{"formula": "Se on Sn's site in free-standing monolayer SnSe (puckered)", "xc": "r2SCAN+rVV10+SOC", "remark": "the same atoms are lower as another defect; such values missed their lab check", "transition level above valence band (+2/0) [eV]": -0.18, "transition level below conduction band (+2/0) [eV]": 1.48, "transition level relative to the vacuum level (+2/0) [eV]": -4.83}
{"formula": "InP", "case": "substitutional Ge impurity at the P site", "xc": "DD-RSH-CAM", "remark": "a charge may not be stable; this method missed its lab check", "transition level above valence band (+1/0) [eV]": 0.05, "transition level below conduction band (+1/0) [eV]": 1.40}
{"formula": "β-Si3N4", "sg": "P63/m", "case": "Nb on Si's site, net spin 2 μB at charge -1 and 1 μB at charge -2", "xc": "r2SCAN", "remark": "this method missed its lab check", "transition level above valence band (-1/-2) [eV]": 4.47, "transition level below conduction band (-1/-2) [eV]": 0.51}
{"formula": "monoclinic HfO2", "case": "O–W complex (O_i–W_Hf), lowest-energy structure taken separately for each charge", "xc": "DD-r2SCAN", "remark": "not checked against measurements", "transition level above valence band (0/-1) [eV]": 3.65, "pressure coefficient of the transition level's height above the valence band (0/-1) [meV/GPa]": 12, "pressure coefficient of the transition level's depth below the conduction band (0/-1) [meV/GPa]": -4}
{"formula": "C_ad on free-standing ML 2H-MoS2", "xc": "r2SCAN+rVV10+SOC", "remark": "the same atoms are lower as another defect; such values missed their lab check", "transition level above valence band (0/-1) [eV]": 1.96, "transition level below conduction band (0/-1) [eV]": -0.23, "transition level relative to the vacuum level (0/-1) [eV]": -4.16}
{"formula": "GaAs", "case": "As-on-Ga antisite defect, lowest-energy structure taken separately for each charge", "xc": "r2SCAN", "transition level above valence band (+1/0) [eV]": 0.57, "pressure coefficient of the transition level's height above the valence band (+1/0) [meV/GPa]": 16, "pressure coefficient of the transition level's depth below the conduction band (+1/0) [meV/GPa]": 95}
{"formula": "N2 on Te's site in free-standing monolayer 2H-MoTe2", "xc": "r2SCAN+rVV10+SOC", "remark": "such values missed their lab check", "transition level above valence band (0/-1) [eV]": 0.84, "transition level below conduction band (0/-1) [eV]": 0.20, "transition level relative to the vacuum level (0/-1) [eV]": -4.11}
{"formula": "zinc-blende Ge0.5Si0.5", "case": "interstitial Au", "xc": "HSE06", "remark": "a lower state may be missing; spin-orbit coupling matters here, and is left out; a less sure level; less sure for a partly filled d or f shell; this method missed its lab check", "transition level above valence band (+1/0) [eV]": 0.76, "transition level below conduction band (+1/0) [eV]": 0.33}
{"formula": "LiNbO3-type LiTaO3", "case": "interstitial N", "xc": "DD-RSH-CAM", "remark": "a lower state may be missing; this method missed its lab check", "transition level above valence band (+3/+2) [eV]": 2.95, "transition level below conduction band (+3/+2) [eV]": 3.67, "transition level above valence band (+2/0) [eV]": 3.46, "transition level below conduction band (+2/0) [eV]": 3.17, "transition level above valence band (0/-1) [eV]": 4.34, "transition level below conduction band (0/-1) [eV]": 2.28}
{"formula": "hafnon (HfSiO4)", "case": "vacant Si site, μ_tot(q = -2) = 2 μB, μ_tot(q = -3) = 1 μB", "xc": "HSE06", "remark": "one charge is never the lowest (negative U); the spin is unsure", "transition level above valence band (-2/-3) [eV]": 2.74, "transition level below conduction band (-2/-3) [eV]": 4.50}
{"formula": "H_ad on free-standing ML 2H-WS2", "xc": "r2SCAN+rVV10+SOC", "remark": "the same atoms are lower as another defect; such values missed their lab check", "transition level above valence band (+1/0) [eV]": 0.80, "transition level below conduction band (+1/0) [eV]": 0.91, "transition level relative to the vacuum level (+1/0) [eV]": -4.93}
{"formula": "A-type La2O3", "case": "substitutional Sc impurity at the La site", "xc": "r2SCAN with HSE06 band edges", "remark": "less sure for a partly filled d or f shell; r2SCAN misplaces the host's 4f levels; the carriers may be the host's own; a charge may not be stable; the host's gap may be too narrow", "transition level above valence band (+2/0) [eV]": 0.83, "transition level below conduction band (+2/0) [eV]": 4.45}